DFT results

At the G0W0 from r²SCAN level, cubic BaSrHfNbO6 (space group F-43m) (start: r²SCAN) shows a G_0W_0(r²SCAN) QP spectral weight Z at the Fermi energy of 0.587, a band narrowing at EF from r2SCAN to G0W0 of 9 % and a G0W0 occupied bandwidth (r2SCAN starting point) of 0.57 eV.
According to G0W0 from r²SCAN, orthorhombic Sc2HfSe4 (space group Cmmm) (start: r²SCAN) has a G_0W_0(r²SCAN) QP spectral weight Z at the Fermi energy of 0.65, a band narrowing at EF from r2SCAN to G0W0 of -1 % and a G0W0 occupied bandwidth (r2SCAN starting point) of 1.31 eV.
At the G0W0 from r²SCAN level, hexagonal Nb4H3Se2S6 (space group P6_3/mmc) (start: r²SCAN) shows a G_0W_0(r²SCAN) QP spectral weight Z at the Fermi energy of 0.678, a band narrowing at EF from r2SCAN to G0W0 of -19 % and a G0W0 occupied bandwidth (r2SCAN starting point) of 5.67 eV.